Computed values

When the (11-20) Pb3Ge2Si surface (space group P3m1) (4.5 Å thin film) is calculated with PET-OMAD-S (machine-learned potential), the surface energy per unit area is 0.5 J/m².
When the (0001) hcp Cu surface (10.3 Å thin film) is calculated with CHGNet 0.3.0 (machine-learned potential), the surface energy per unit area is 0.8 J/m². Experiment gives Cu (Fm-3m) a mean surface energy of 1.65 J/m² (solid-vapour).
We ran PET-OMAD-S (machine-learned potential) on the (010) orthorhombic PbCl2 surface (9.0 Å thin film) and found that its surface energy per unit area is 0.1 J/m².
When the (100) surface of Zr2SiGe (space group Pmn21) (7.6 Å film) is calculated with DFT-PBEsol, the surface energy per unit area is 1.9 J/m².
When the (110) IrPd surface (space group P4/mmm) (5.8 Å thin film) is calculated with DFT-PBEsol (remark: doubtful: it includes the strain energy of another functional's geometry), the surface energy per unit area is 2.5 J/m².
When the (11-20) Ga2InAsSb2 surface (space group P3m1) (8.6 Å thin film) is calculated with revPBE+D3 (remark: doubtful: it includes the strain energy of another functional's geometry), the surface energy per unit area is 0.6 J/m².
When the (101) Ni2B surface (space group I4/mcm) (8.0 Å thin film) is calculated with PBE+rVV10L (remark: doubtful: it includes the strain energy of another functional's geometry), the surface energy per unit area is 2.6 J/m².
We ran DFT (LDA) on the (010) surface of Si2N2O (space group Cmc21) (11.0 Å film) (remark: doubtful: it includes the strain energy of another functional's geometry) and found that its surface energy per unit area is 2.3 J/m².
When the (11-20) InGaSb2 surface (space group P3m1) (4.5 Å thin film) is calculated with DFT (LDA) (remark: doubtful: it includes the strain energy of another functional's geometry), the surface energy per unit area is 0.5 J/m².
We ran SCAN on the (110) NaCl-type SrS surface (8.5 Å thin film) (remark: doubtful: it includes the strain energy of another functional's geometry) and found that its surface energy per unit area is 0.9 J/m².
When the (11-20) NiAgAl2 surface (space group R-3m) (8.4 Å thin film) is calculated with DFT-PBE (remark: doubtful: it includes the strain energy of another functional's geometry), the surface energy per unit area is 1.2 J/m².
When the (111) alpha-W surface (5.5 Å thin film) is calculated with DFT (LDA) (remark: doubtful: it includes the strain energy of another functional's geometry), the surface energy per unit area is 3.9 J/m². Experiment gives W (Im-3m) a mean surface energy of 3 J/m².
When the (001) surface of AuGa (space group Pnma) (6.5 Å film) is calculated with optB88-vdW (remark: doubtful: it includes the strain energy of another functional's geometry), the surface energy per unit area is 0.9 J/m².
When a (100) slab of stishovite (SiO2) (space group P42/mnm) (6.3 Å thin film) is calculated with RPBE, the surface energy per unit area is 0.9 J/m². Experiment gives SiO2 (amorphous) a mean surface energy of 0.27 J/m² (surface enthalpy).
When the (010) m-HfO2 surface (5.2 Å thin film) is calculated with DFT-PBE, the surface energy per unit area is 2.4 J/m².
When the (010) Ni2GeSi surface (space group Pmc21) (16.9 Å thin film) is calculated with DFT-PBE (remark: doubtful: it includes the strain energy of another functional's geometry), the surface energy per unit area is 1.9 J/m².
We ran DFT-PBEsol on the (100) WMo surface (space group Cmmm) (4.7 Å thin film) and found that its surface energy per unit area is 4.1 J/m².
We ran DFT-PBEsol on the (010) Hf3Zr3SiC2N3 surface (space group Cm) (5.0 Å thin film) and found that its surface energy per unit area is 3.4 J/m².
When the (111) L12-ordered Fe3Pt surface (4.3 Å thin film) is calculated with vdW-DF-cx (remark: doubtful: it includes the strain energy of another functional's geometry), the surface energy per unit area is 2.7 J/m².
We ran DFT (r2SCAN) on the (11-20) surface of Zn5S2Te3 (space group R3m) (4.1 Å film) and found that its surface energy per unit area is 0.2 J/m².
We ran PET-MAD-S 1.6 (machine-learned potential) on the (100) Ti2GeSi3 surface (space group C2) (6.4 Å thin film) and found that its surface energy per unit area is 1.8 J/m².
We ran SCAN on the (100) HfTiN2 surface (space group P4/nmm) (4.7 Å thin film) (remark: doubtful: it includes the strain energy of another functional's geometry) and found that its surface energy per unit area is 3.0 J/m².
We ran DFT-PBEsol on the (110) CsCl-type TiZn surface (8.8 Å thin film) and found that its surface energy per unit area is 2.1 J/m².
We ran DFT-PBE on the (0001) surface of alpha-quartz GeO2 (space group P3121) (9.4 Å film) (remark: doubtful: it includes the strain energy of another functional's geometry) and found that its surface energy per unit area is 1.1 J/m².